Calculated properties

tetragonal Hf$_5$Al$_3$ (I4/mcm) | PET-OMat-S (machine-learned potential) (remark: without LO-TO splitting) | highest optical phonon frequency at Γ 371 cm^-1
HfTa2C (Cmmm) | DFT (PBEsol) (remark: without LO-TO splitting) | highest optical phonon frequency at Γ 763 cm^-1